DFT results

At the RPBE-D3//r²SCAN+rVV10 level, CO adsorbed on bare rutile TiO2(110) (coverage 0.87 per nm², intact) (remark: depends on the slab's thickness) shows an adsorption energy (negative if bound) of -0.40 eV.
At the HSE06-D3//r²SCAN+rVV10 level, HF adsorbed on amorphous Si₃N₄ with 4.3 F and 4.3 NH per nm² (coverage 0.86 per nm², intact) (remark: not checked against measurements; one small patch, and a learned potential made the glass; the surface is metastable, as it has a lower form) shows an adsorption energy (negative if bound) of -0.57 eV.
According to r²SCAN+rVV10//rev-vdW-DF2, adsorbed SiH₃N(CH₃)₂ on Si-terminated C54-TiSi₂(111) (remark: the same calculation in rev-vdW-DF2 missed its lab check; some starts fell apart, so it may be short-lived) has an adsorption energy (negative if bound) of -1.10 eV and a formation energy (against CH4(g), NH3(g), SiH4(g) and H2(g)) of 0.75 eV.
According to r²SCAN+rVV10, SiMe2Cl2 adsorbed on bare W(110) (coverage 0.88 per nm², intact) (remark: this method missed its lab check; at best metastable, as a reacted form is lower in r2SCAN+rVV10) has an adsorption energy (negative if bound) of -0.84 eV.
At the rev-vdW-DF2//r²SCAN+rVV10 level, SiH2(NMe2)2 adsorbed on amorphous SiO2 with 4.1 OH per nm² (coverage 0.69 per nm², intact) (remark: the same calculation in r2SCAN+rVV10 missed its lab check; one small patch, and a learned potential made the glass; the surface is metastable, as it has a lower form) shows an adsorption energy (negative if bound) of -0.98 eV.
At the optB88-vdW//rev-vdW-DF2 level, atomic chlorine adsorbed on rhodium (111) with oxygen preadsorbed at 9.9 atoms/nm² (1.01 nm² cell) (remark: the same calculation in rev-vdW-DF2 missed its lab check on clean surfaces; the layer rearranges into a higher form than its reference, and a lower one may exist; the search may have missed a lower arrangement of the layer) shows an adsorption energy (negative if bound) of -2.22 eV and a change in adsorption energy from the clean surface (positive if weaker) of 1.29 eV.
According to RPBE//rev-vdW-DF2, MoF₆ on Si-terminated tetragonal MoSi₂(112) at an initial Si adatom coverage of 16.9 × 10¹⁴ cm⁻² (1.24 nm² cell) (remark: the same calculation in rev-vdW-DF2 missed its lab check on clean surfaces; the layer rearranges into a lower form than its reference; the layer has a lower arrangement that the search missed) has an adsorption energy (negative if bound) of -1.80 eV.
At the rev-vdW-DF2 level, pyrrole adsorbed on Ir(111), with a quarter layer of O in fcc hollows (2×2) (coverage 0.98 per nm², intact) (remark: not checked against measurements; a bond of the surface opens) shows an adsorption energy (negative if bound) of -1.91 eV.